DFT results

According to r2SCAN+U, triclinic CoCuP2O7 (space group P1, triclinic) has an elastic stiffness constant C44 of 68.5 GPa, an elastic stiffness constant C55 of 51.9 GPa, an elastic stiffness constant C66 of 71.6 GPa, an elastic stiffness constant C14 of -6.3 GPa, an elastic stiffness constant C15 of 30.7 GPa and an elastic stiffness constant C16 of 25.8 GPa. At the r2SCAN+rVV10 level, Sr3Bi2O (space group Pbam) shows a 6s orbital population per Bi atom (occupied states) of 1.8, a centroid of the occupied Bi 6s PDOS (E_F = 0) of -10.75 eV, a 6p orbital population per Bi atom (occupied states) of 4.4, a centroid of the occupied Bi 6p PDOS (E_F = 0) of -2.13 eV, a 2p orbital population per O atom (occupied states) of 5.4 and a centroid of the occupied O 2p PDOS (E_F = 0) of -3.02 eV.